WRuO5(100) surface [Pmma], 7.7-Å-thick slab | CHGNet 0.3.0 (machine-learned potential) | surface formation energy 0.42 J m-2
GaTlO2(010) surface [Ima2], 8.0-Å-thick slab | LDA (remark: doubtful: it includes the strain energy of another functional's geometry) | surface formation energy 0.94 J m-2
Cd3O2Cl2(001) surface [P2_1/c], 14.9-Å-thick slab | PET-MAD-S 1.6 (machine-learned potential) | surface formation energy 0.73 J m-2
Zn2AuLaSi(100) surface [Imm2], 12.7-Å-thick slab | WC (remark: doubtful: it includes the strain energy of another functional's geometry) | surface formation energy 1.54 J m-2
SnNb4C2S(11-20) surface [P-6m2], 8.1-Å-thick slab | HISS (remark: doubtful: it includes the strain energy of another functional's geometry) | surface formation energy 2.25 J m-2
SnTe3 [P4/nmm], (001) surface, 12.9 Å film | PET-OMAD-S (machine-learned potential) | surface formation energy 0.12 J m-2
ZnRhIrSi(110) surface [F-43m], 8.4-Å-thick slab | BEEF-vdW (remark: doubtful: it includes the strain energy of another functional's geometry) | surface formation energy 1.20 J m-2
PtSrSb(11-20) surface [P-6m2], 9.0-Å-thick slab | r2SCAN+SOC (remark: doubtful: it includes the strain energy of another functional's geometry) | surface formation energy 0.92 J m-2